Q: What does HSE06//r2SCAN+rVV10 give for the reaction H(surface) + HCl(g) → Cl(surface) + H2(g) on Cl-exchanged Ge(110):H (one H per top Ge atom) with 6.6 H per nm² converted to Cl (1.36 nm² surface cell) (remark: r2SCAN+rVV10 missed its lab check on metals)?
A: The integral reaction energy at this coverage, averaged from zero coverage is -0.34 eV and the average reaction energy from 4.4 per nm² to this coverage is -0.10 eV.